Within r²SCAN-D4/SMD//B3LYP-D4, the oxidative attack of H2O2 together with HCl on the Si–Si bond of the silicon model cluster SiHF2-SiH3 in water (3 more H2O in the explicit shell, preassociated etchant at 1 mol/L, alternative to the lowest route, oxidation in one elementary step) (remark: this method missed its lab check) is found to have a Δ‡G at 25 °C (greatest increase from the reactants or any preceding local minimum) of 39.5 kJ mol⁻¹.
the aqueous cleavage of the B-O bond of [BF3-OH]⁻ by HF with H3O⁺ (explicit solvation by 3 extra waters, 1 molar etchant in preassociated form, direct channel, not via an adduct) was studied in DLPNO-CCSD(T)/CBS//B3LYP-D4 plus ωB97M-V/SMD solvation (remark: this method missed its lab check), where its Δ‡G at 25 °C (greatest increase from the reactants or any preceding local minimum) equals 77.7 kJ mol⁻¹ and its per-bond log10 TST rate (rate in s⁻¹) for 1 M preassociated etchant at T = 25 °C equals -0.8.
Within ωB97M-V/C-PCM//B3LYP-D4, the aqueous cleavage of the In-O bond of InCl2(H2O)-OIn(OH)2(H2O) (a cluster model of In2O3) by HCl (3 further explicit waters, etchant at 1 mol/L, its parts already together, a path on which the metal first binds the new group) (remark: this method missed its lab check; the metal has fewer neighbors than in many solids, so may react far more easily than its film; the metal may hold too few waters; ωB97M-V's barriers on metals are below measured ones; forms with a further bridge, which can be much lower, were left out) is found to have a Δ‡G at 25 °C (greatest increase from the reactants or any preceding local minimum) of 48.8 kJ mol⁻¹ and a per-bond log10 TST rate (rate in s⁻¹) for 1 M preassociated etchant at T = 25 °C of 4.2.
the wet-etch step in which aqueous H3O⁺ hydrolyzes the Si-C bond of a Si(OH)3-CH2Si(OH)3 cluster representing SiC or SiCO (dissociative mechanism, 3 additional explicit waters, etchant concentration 1 mol/L) was studied in LC-ωPBE-D3(BJ)/SMD//B3LYP-D4 (remark: this method missed its lab check; probably too high, as the hydronium must stay beside the bond), where its Δ‡G at 25 °C (greatest increase from the reactants or any preceding local minimum) equals 166.1 kJ mol⁻¹ and its log₁₀(k_TST/s⁻¹) per bond (25 °C, [etchant] = 1 M) equals -16.3.
the Zr-O bond-breaking step in the wet etch of Zr(OSiH3)2(OH)-OSiH3 (cluster model of Zr silicate) by aqueous HF with H3O⁺ (with 3 extra explicit solvent waters and 1 molar etchant (already assembled), an alternative to the lowest-lying pathway found, new ligand first attaches to the metal center) was studied in r²SCAN-D4/SMD//B3LYP-D4 (remark: this method missed its lab check; the metal has fewer neighbors than in many solids, so may react far more easily than its film; the metal may hold too few waters; ωB97M-V's barriers on metals are below measured ones; forms with a further bridge, which can be much lower, were left out), where its Δ‡G at 25 °C (greatest increase from the reactants or any preceding local minimum) equals 29.7 kJ mol⁻¹.
Within PBE0-D3(BJ)/SMD//B3LYP-D4, aqueous-phase rupture of the Si–O linkage by H3PO4 in hafnium silicate modeled as the cluster Si(OH)3-OHf(OH)3 (with 3 extra explicit water molecules and 1 M etchant, via an associative route) (remark: this method missed its lab check; the metal has fewer neighbors than in many solids, so may react far more easily than its film; the metal may hold too few waters; forms with a further bridge, which can be much lower, were left out) is found to have a Δ‡G at 25 °C (greatest increase from the reactants or any preceding local minimum) of 82.7 kJ mol⁻¹ and a log₁₀(k_TST/s⁻¹) per bond (25 °C, [etchant] = 1 M) of -1.7.
Within ωB97M-V/SMD//B3LYP-D4, the aqueous cleavage of the B-O bond of BF2-OSi(OH)3 (a cluster model of borosilicate glass) by HO2⁻ (keeping its O-O bond) (with 3 extra explicit water molecules and 1 M etchant, via an associative route) (remark: this method missed its lab check; rough, as its top isn't a saddle) is found to have a Δ‡G at 25 °C (greatest increase from the reactants or any preceding local minimum) of 110.7 kJ mol⁻¹ and a log₁₀(k_TST/s⁻¹) per bond (25 °C, [etchant] = 1 M) of -6.6.
Within ωB97M-V/SMD//B3LYP-D4, the wet-etch step cleaving the Si-H bond of Si(GeH3)3-H (SiGe cluster model) with HF and H3O⁺ in water (explicit solvation by 3 extra waters, 1 molar etchant in preassociated form, direct channel, not via an adduct) (remark: this method missed its lab check) is found to have a Δ‡G at 25 °C (greatest increase from the reactants or any preceding local minimum) of 108.8 kJ mol⁻¹ and a per-bond log10 TST rate (rate in s⁻¹) for 1 M preassociated etchant at T = 25 °C of -6.3.
Within ωB97M-V/SMD//B3LYP-D4, the aqueous cleavage of the Si-Ge bond of SiH2-Ge on an edge of a ten-atom cage cut from silicon and capped with H, as on a (100) face, with Si elsewhere (a cluster model of SiGe) by OH⁻ (3 more waters included explicitly, 1 mol dm⁻³ etchant, proceeds directly with no adduct) (remark: this method missed its lab check; ωB97M-V's barriers for Ge and SiGe are far above those from measured etch rates) is found to have a Δ‡G at 25 °C (greatest increase from the reactants or any preceding local minimum) of 52.2 kJ mol⁻¹, a log₁₀(k_TST/s⁻¹) per bond (25 °C, [etchant] = 1 M) of 3.6 and an Eyring log(k2/M⁻¹ s⁻¹) per bond at 25 °C and infinite dilution of 3.6.
Ta-O scission by HOAc (aqueous, Ta2O5 modeled as the cluster TaO(OH)2-OTaO(OH)2) (3 additional explicit water molecules, 1 M etchant, pathway in which the metal first binds the incoming group) was studied in r²SCAN-D4/SMD//B3LYP-D4 (remark: this method missed its lab check; the metal has fewer neighbors than in many solids, so may react far more easily than its film; the metal may hold too few waters; ωB97M-V's barriers on metals are below measured ones; forms with a further bridge, which can be much lower, were left out), where its Δ‡G at 25 °C (greatest increase from the reactants or any preceding local minimum) equals 52.3 kJ mol⁻¹ and its log₁₀(k_TST/s⁻¹) per bond (25 °C, [etchant] = 1 M) equals 3.6.
Within LC-ωPBE-D3(BJ)/SMD//B3LYP-D4, the aqueous cleavage of the Si-Ge bond of SiH-Ge at a corner of a ten-atom cage cut from silicon and capped with H, as on a (111) face, with Si elsewhere (a cluster model of SiGe) by water (3 further explicit waters, in pure water, associative path) (remark: this method missed its lab check; rough, as its top isn't a saddle; ωB97M-V's barriers for Ge and SiGe are far above those from measured etch rates) is found to have a Δ‡G at 25 °C (greatest increase from the reactants or any preceding local minimum) of 140.6 kJ mol⁻¹ and a log10 of the per-bond transition state theory rate in s⁻¹ at 25 °C in pure H2O of -11.8.
the aqueous oxidation of the Ge-H bond of Ge(SiH3)3-H (a cluster model of SiGe) by ClO⁻ (3 further explicit waters, etchant at 1 mol/L, one-step oxidation) was studied in ωB97M-V/C-PCM//B3LYP-D4 (remark: this method missed its lab check; B3LYP-D4 and ωB97M-V disagree, so the saddle may be misplaced; only the oxidant's O transfer was searched, and its Cl transfer may be much faster; ωB97M-V's barriers for Ge and SiGe are far above those from measured etch rates), where its Δ‡G at 25 °C (greatest increase from the reactants or any preceding local minimum) equals 118.8 kJ mol⁻¹ and its log₁₀(k_TST/s⁻¹) per bond (25 °C, [etchant] = 1 M) equals -8.0.